DFT results

crystal & case & method & remark & result \\
\hline
amorphous In-Ga-O with In:Ga = 3:1 & In atom (bonded to 5 O at 2.08 to 2.22 Å), pristine, quenched model 1 & r2SCAN meta-GGA & such values missed their lab check, which had only other elements; a learned potential made the glass & ¹¹⁵In quadrupolar coupling constant C_Q -256 MHz; EFG asymmetry parameter η 0.81 \\
amorphous InGaZnO_x (In/Ga/Zn molar ratio 3/2/1) & In atom (neighbours O at 2.11, 2.15, 2.17, 2.23 and 2.25 Å; H at 1.93 Å; nearest metal In at 3.09 Å; 1.93 Å from the defect) at an O vacancy holding one H (charge +1; as H on metal; the missing O was bonded to 2 In and 2 Ga; nearest metals Ga at 2.1 Å, In at 2.2 Å, In at 2.2 Å, Ga at 2.4 Å and In at 3.5 Å) & r2SCAN meta-GGA & such values missed their lab check, which had only other elements; a learned potential made the glass & ¹¹⁵In quadrupolar coupling constant C_Q 79 MHz; EFG asymmetry parameter η 0.85 \\
low-density a-InGaZnO4 (ρ = 4.75 g/cm³) & In atom (with a share of the trapped electrons; neighbours O at 2.14, 2.18, 2.19 and 2.19 Å; nearest metal Ga at 2.64 Å; 2.55 Å from the defect) at an O vacancy holding one H (charge -1; as H on metal; the missing O was bonded to 1 In, 1 Ga and 2 Zn; nearest metals Zn at 1.7 Å, Ga at 2.0 Å, Zn at 2.3 Å, In at 2.5 Å and Zn at 3.2 Å) & HSE06 on r2SCAN geometries & such values missed their lab check, which had only other elements; a learned potential made the glass; it may ionize in a larger cell; metals trap two of the electrons, and in HSE06 such forms are almost never as stable as charge +1 & ¹¹⁵In quadrupolar coupling constant C_Q -258 MHz; EFG asymmetry parameter η 0.49 \\
In2O3 in the amorphous state & In atom (bonded to 7 O; 3.68 Å from the defect) at an O vacancy (charge +2; the missing O was bonded to 3 In; nearest metals In at 2.2 Å, In at 2.6 Å, In at 2.7 Å, In at 3.4 Å and In at 3.7 Å) & LAK on r2SCAN geometries & such values missed their lab check, which had only other elements; a learned potential made the glass; includes a lasting rearrangement of the glass & ¹¹⁵In quadrupolar coupling constant C_Q 39 MHz \\
amorphous InGaZnO_x (In/Ga/Zn molar ratio 4/1/1) & In atom (bonded to 5 O; 3.67 Å from the defect) at an O vacancy holding two H (charge +2; as one H on metal and a hydroxyl; the missing O was bonded to 4 In; nearest metals In at 2.1 Å, In at 2.2 Å, In at 2.3 Å, In at 2.7 Å and In at 3.6 Å) & r2SCAN meta-GGA & such values missed their lab check, which had only other elements; a learned potential made the glass; includes a lasting rearrangement of the glass & ¹¹⁵In quadrupolar coupling constant C_Q -188 MHz; EFG asymmetry parameter η 0.62 \\
amorphous In-Ga-Zn oxide (In:Ga:Zn = 1:3:2) & In atom (bonded to 4 O and 1 H; to 5 O without the defect; 2.06 Å from the defect) at interstitial H (charge -1; as H on metal; nearest metals Zn at 1.6 Å, In at 2.1 Å, Ga at 2.4 Å, Ga at 3.1 Å and Ga at 3.2 Å) & r2SCAN meta-GGA & such values missed their lab check, which had only other elements; a learned potential made the glass; usually not the lowest form at this charge; includes a lasting rearrangement of the glass & ¹¹⁵In quadrupolar coupling constant C_Q -210 MHz; EFG asymmetry parameter η 0.19 \\
amorphous InGaZnO_x (In/Ga/Zn molar ratio 1/2/1) & In atom (bonded to 6 O; 3.02 Å from the defect) at interstitial H (charge -1; as a hydroxyl; nearest metals Ga at 2.4 Å, In at 2.5 Å, Ga at 2.8 Å, Ga at 2.9 Å and In at 3.0 Å) & r2SCAN meta-GGA & such values missed their lab check, which had only other elements; a learned potential made the glass; it may ionize in a larger cell; metals trap two of the electrons, and in HSE06 such forms are almost never as stable as charge +1; includes a lasting rearrangement of the glass & ¹¹⁵In quadrupolar coupling constant C_Q 226 MHz; EFG asymmetry parameter η 0.68 \\
amorphous InGaZnO_x (In/Ga/Zn molar ratio 3/1/2) & In atom (neighbours O at 2.04, 2.05, 2.14 and 2.18 Å; nearest metal Ga at 3.06 Å; 3.31 Å from the defect) at an O vacancy (charge +2; the missing O was bonded to 2 In and 1 Ga; nearest metals Ga at 2.4 Å, In at 2.6 Å, Ga at 3.2 Å, In at 3.3 Å and Zn at 3.4 Å) & r2SCAN meta-GGA & such values missed their lab check, which had only other elements; a learned potential made the glass & ¹¹⁵In quadrupolar coupling constant C_Q 348 MHz; EFG asymmetry parameter η 0.70 \\
amorphous InGaZnO_x (In/Ga/Zn molar ratio 4/2/3) & In atom (bonded to 5 O at 2.09 to 2.18 Å), pristine, quenched model 3 & r2SCAN meta-GGA & such values missed their lab check, which had only other elements; a learned potential made the glass & ¹¹⁵In quadrupolar coupling constant C_Q 227 MHz; EFG asymmetry parameter η 0.86 \\
amorphous In-Ga-Zn oxide (In:Ga:Zn = 5:1:3) & In atom (bonded to 6 O; to 5 O without the defect; 3.31 Å from the defect) at interstitial H (charge -1; as H on metal; nearest metals In at 1.8 Å, In at 2.1 Å, Zn at 2.3 Å, In at 3.2 Å and In at 3.3 Å) & r2SCAN meta-GGA & such values missed their lab check, which had only other elements; a learned potential made the glass; usually not the lowest form at this charge; includes a lasting rearrangement of the glass & ¹¹⁵In quadrupolar coupling constant C_Q 182 MHz; EFG asymmetry parameter η 0.15 \\
amorphous In-Ga-Zn oxide (In:Ga:Zn = 10:1:1) & In atom (bonded to 6 O at 2.15 to 2.27 Å), defect-free, quenched sample 1 & HSE06 on r2SCAN geometries & such values missed their lab check, which had only other elements; a learned potential made the glass & ¹¹⁵In quadrupolar coupling constant C_Q 102 MHz \\
amorphous In-Zn oxide (In:Zn = 1:3) & In atom (bonded to 5 O; to 6 O without the defect; 2.66 Å from the defect) at an O vacancy holding two H (charge +2; as one H on metal and a hydroxyl; the missing O was bonded to 3 In and 1 Zn; nearest metals Zn at 2.1 Å, In at 2.1 Å, In at 2.2 Å, In at 2.7 Å and Zn at 2.8 Å) & LAK on r2SCAN geometries & such values missed their lab check, which had only other elements; a learned potential made the glass & ¹¹⁵In quadrupolar coupling constant C_Q 161 MHz \\
amorphous In-Zn oxide (In:Zn = 1:1) & In atom (bonded to 5 O at 2.04 to 2.34 Å), defect-free, quenched sample 3 & LAK on r2SCAN geometries & such values missed their lab check, which had only other elements; a learned potential made the glass & ¹¹⁵In quadrupolar coupling constant C_Q -286 MHz \\
amorphous InGaZnO_x (In/Ga/Zn molar ratio 2/2/1) & In atom (bonded to 5 O at 2.04 to 2.15 Å), pristine, quenched model 8 & HSE06 on r2SCAN geometries & such values missed their lab check, which had only other elements; a learned potential made the glass & ¹¹⁵In quadrupolar coupling constant C_Q 154 MHz \\
amorphous In-Ga-O with In:Ga = 1:5 & In atom (bonded to 6 O at 2.09 to 2.54 Å), pristine, quenched model 1 & HSE06 on r2SCAN geometries & such values missed their lab check, which had only other elements; a learned potential made the glass; the sign means little, as η is near 1 & ¹¹⁵In quadrupolar coupling constant C_Q -174 MHz \\
amorphous In-Ga-Zn oxide (In:Ga:Zn = 1:3:6) & In atom (bonded to 6 O; 3.49 Å from the defect) at interstitial H (charge +1; as a hydroxyl; nearest metals Ga at 2.4 Å, Zn at 2.4 Å, Ga at 2.6 Å, In at 2.9 Å and Ga at 3.1 Å) & r2SCAN meta-GGA & such values missed their lab check, which had only other elements; a learned potential made the glass & ¹¹⁵In quadrupolar coupling constant C_Q 245 MHz; EFG asymmetry parameter η 0.44 \\